{"compound": "Bi9La2Sr", "space_group": "No. 123", "system": "neutral La_i defect, 24 atoms/cell", "method": "r2SCAN", "maximum host-atom displacement [Å]": 2.666}
{"compound": "Au2Gd2Sn", "space_group": "No. 127", "system": "Bi_Sn defect, 1 out of 6", "method": "BEEF-vdW", "electronic density of states near the Fermi level (within about 0.4 eV) [states/eV per atom]": 1.395, "spin polarisation in the vicinity of the Fermi level [%]": -64.65, "total magnetization of the cell [μ_B]": 84.78, "highest spin moment of any atom [μ_B]": 6.755}
{"compound": "CGe4Si", "space_group": "No. 119", "system": "neutral Si_Ge defect (next to 2 Ge and 2 Si), 30 atoms per supercell, pure elements as reference", "method": "AM05", "remark": "doubtful: it includes the strain energy of another functional's geometry", "formation enthalpy [eV]": -0.11}
{"compound": "CGe6", "space_group": "No. 160", "system": "neutral C_i defect, 42-atom simulation cell, C-rich chemical potentials", "method": "HSE06", "remark": "doubtful: it includes the strain energy of another functional's geometry", "formation enthalpy [eV]": 0.93}
{"compound": "Cd3Se2Te", "space_group": "No. 44", "system": "P_Se defect, 1 out of 10", "method": "HSE06", "calculated largest gap near EF [eV]": 1.284, "calculated HOMO-LUMO gap [eV]": 0.000}
{"compound": "Be2Se5Zn3", "space_group": "No. 160", "system": "neutral Be_Zn defect (site 2 of 3), 40 atoms per supercell, pure elements as reference", "method": "r2SCAN", "formation enthalpy [eV]": -0.20}
{"compound": "CsCuSe3Zr", "space_group": "No. 63", "system": "Sb_Se defect (6-fold site), 1 out of 18", "method": "LDA", "remark": "doubtful: it includes the strain energy of another functional's geometry", "ΔE_sub [eV]": 2.34}
{"compound": "As2In6NP3", "space_group": "No. 8", "system": "neutral Vac_P defect (site 2 of 3), 36 atoms/cell", "method": "HSE06", "calculated largest gap near EF [eV]": 0.286, "calculated HOMO-LUMO gap [eV]": 0.000}